{"compound": "AlN(0001) slab in which three of every four top aluminum atoms carry NH2 and the fourth carries NH3", "system": "reaction AcOH → C2H3O2* + H* (AcOH = acetic acid), supercell area of 1.00 nm²", "method": "HSE06-D3(BJ)//r²SCAN+rVV10", "remark": "r2SCAN+rVV10 missed its lab check on barriers; the polar slab has an unscreened field", "reaction barrier from the adsorbed state [eV]": 0.02, "apparent activation energy relative to the separated reactants [eV]": -0.56}
{"compound": "an isolated pair of neutral Na and Y atoms", "system": "lowest electronic state found", "method": "scalar-relativistic r²SCAN", "highest occupied molecular orbital (HOMO) energy at r = 0.2 Å [eV]": -4.97, "highest occupied molecular orbital (HOMO) energy at r = 0.25 Å [eV]": -5.13, "highest occupied molecular orbital (HOMO) energy at r = 0.3 Å [eV]": -5.16, "highest occupied molecular orbital (HOMO) energy at r = 0.35 Å [eV]": -4.71, "highest occupied molecular orbital (HOMO) energy at r = 0.4 Å [eV]": -4.51, "highest occupied molecular orbital (HOMO) energy at r = 0.45 Å [eV]": -4.23}
{"compound": "rhombohedral Pd3Ca2Ge", "space_group": "R-3m", "method": "r²SCAN", "remark": "not checked against measurements", "Ca s-state weight in the summed PDOS at E_F [%]": 12, "Ca p-state weight in the summed PDOS at E_F [%]": 3, "PDOS_Ca-d(E_F)/ΣPDOS(E_F) [%]": 9, "Pd s-state weight in the summed PDOS at E_F [%]": 19, "Pd p-state weight in the summed PDOS at E_F [%]": 8, "PDOS_Pd-d(E_F)/ΣPDOS(E_F) [%]": 28}
{"compound": "solid Zr(C15H39N4Si3)(NHtBu) (C15H39N4Si3 has SMILES C[Si](C)(C)[N-]CCN(CC[N-][Si](C)(C)C)CC[N-][Si](C)(C)C)", "system": "molecular crystal, space group Cc, 2 formula units per primitive cell, an ordered model of a disordered crystal", "method": "r²SCAN+rVV10//rev-vdW-DF2", "remark": "the same calculation in rev-vdW-DF2 missed its lab check on differences between like compounds", "energy of sublimation in the static-lattice approximation [kJ mol⁻¹]": 138.0, "sublimation enthalpy at 298 K from the static energy with a −2RT correction [kJ mol⁻¹]": 133.1}
{"compound": "bare a-InGaZnO4", "system": "surface Zn atom (bonded to 3 O, and to C of the adsorbate; 1.5 Å below the adsorbate-free surface's top heavy atom) beside intact adsorbed MgCp2, adsorption density 0.86 nm⁻²", "method": "r²SCAN ΔSCF on r²SCAN+rVV10 geometries", "remark": "its lab check passed, but had no case like this; one small patch, and a learned potential made the glass; partly dissociated, with a bond stretched by over 18%; at best metastable, as a reacted form is lower", "Zn 2p3/2 core-level shift with respect to the substrate line [eV]": 0.22, "Zn 2p3/2 BE shift from the substrate line (initial-state part only) [eV]": 0.41, "core-hole screening contribution to the Zn 2p3/2 BE shift relative to the substrate signal [eV]": -0.19}
{"compound": "Cu2O(100) slab with 5.6 bridge-bonded OH per nm² (native Cu oxide model)", "system": "reaction O-H* + Ta(NMe2)5 → O-Ta(NMe2)4* + HNMe2 (Ta(NMe2)5 = pentakis(dimethylamido)tantalum), surface cell area 1.43 nm², p = 10 Pa", "method": "transition-state theory on optB88-vdW//r²SCAN+rVV10", "remark": "r2SCAN+rVV10 missed its lab check on sticking probabilities", "lg(r_net / s⁻¹) per site, competing pathways excluded, T = 150 °C": 4.1, "lg(r_net / s⁻¹) per site, competing pathways excluded, T = 250 °C": 3.9, "lg(r_net / s⁻¹) per site, competing pathways excluded, T = 350 °C": 3.2, "lg(r_net / s⁻¹) per site, competing pathways excluded, T = 450 °C": 2.3}
{"compound": "bare (110) face of tungsten", "system": "reaction MoOCl4 → MoOCl3* + Cl* at a full inhibitor layer of bis(dimethylamino)dimethylsilane (bound by SiMe2(NMe2)2 → SiC4H12N* + C2H6N*; 1.3 per nm²), surface cell area 1.48 nm², p = 10 Pa", "method": "transition-state theory on optB88-vdW//r²SCAN+rVV10", "remark": "not checked against measurements; from a constrained structure, not a true saddle; with estimated vibrations", "decadic logarithm of the reaction probability per incident molecule at 400 °C": 0.0}
{"compound": "Si(100)-2×1:H, with a single H on every dimer atom", "system": "reaction Si-H* + GeCl4 → Si-GeCl3* + HCl, surface cell area 1.18 nm², p = 10 Pa", "method": "transition-state theory on HSE06-D3(BJ)//r²SCAN+rVV10", "remark": "r2SCAN+rVV10 missed its lab check on sticking probabilities; other bonds change too; with estimated vibrations", "lg(r_net / s⁻¹) per site, competing pathways excluded, T = 150 °C": -12.6, "lg(r_net / s⁻¹) per site, competing pathways excluded, T = 250 °C": -9.9, "lg(r_net / s⁻¹) per site, competing pathways excluded, T = 350 °C": -8.1, "lg(r_net / s⁻¹) per site, competing pathways excluded, T = 450 °C": -6.7}
{"compound": "single Zn atom on suspended single-layer GaSe with one V_Se in the top face", "method": "r²SCAN+rVV10", "remark": "this method missed its lab check; may not be converged", "transition-state energy relative to the isolated atom, for passage through the sheet [eV]": 0.89, "transition-state energy for passing through the sheet, relative to bulk Zn [eV]": 2.58, "energy at the through-sheet saddle point with respect to an adatom on the defect-free sheet [eV]": 1.02}
{"compound": "aqueous conversion of [Pb(C6H4N3)(H2O)5]⁺ (roughly pentagonal pyramidal, singlet, ligand bound by 1 ring N) to [Pb(C6H4N3)(H2O)4]⁺ (square pyramidal, singlet, ligand bound by 1 ring N)", "system": "balanced by liquid water; ligand, in any protonation state: benzotriazole", "method": "PBE0-D3(BJ)/SMD//B3LYP-D4 with no outer waters", "remark": "not checked against measurements", "standard-state Gibbs free energy change (25 °C) [kJ mol⁻¹]": -12.6}
{"compound": "(001)-stacked superlattice of perovskite-structured SrTiO3 and BaTiO3", "system": "3 and 1 cation planes in turn, stress-free, space group Pc, pseudocubic axes a ≤ b, single domain at 0 K and fixed strain", "method": "GGA-PBEsol", "remark": "the same calculation in r2SCAN+rVV10 missed its lab check; seems to include a switch that may be irreversible; the cell is polar, so this may be a frozen ferroelectric's response; omits the quantum motion that keeps real SrTiO3 non-polar", "ε_r (E ⊥ layers, between ±1 MV/cm)": 272, "polarization induced by 1 MV/cm (normal to the layers, in the stiffer sense) [μC/cm²]": 9.27, "energy density stored at 1 MV/cm (normal to the layers, in the stiffer sense) [J/cm³]": 3.97, "polarization induced by 1 MV/cm (normal to the layers, in the softer sense) [μC/cm²]": 38.77, "energy density stored at 1 MV/cm (normal to the layers, in the softer sense) [J/cm³]": 3.44}
{"compound": "hydroxylated (010) face of beta-Ga2O3 bearing 5.8 terminal and 5.8 bridging OH groups per square nanometer", "system": "Hf atom (in Cl3Hf; bonded to 3 Cl, and to 3 O of the surface) of the adsorbed product of the step O-H* + HfCl4 → O-HfCl3* + HCl, adsorption density 0.73 nm⁻²", "method": "HSE06 ΔSCF on r²SCAN+rVV10 geometries", "remark": "not checked against measurements; the product may have lower forms; less sure for a transition metal in a compound", "ΔBE(Hf 4f7/2) vs. gas-phase HfCl4 (reference Hf bonded to 4 Cl) [eV]": -1.83}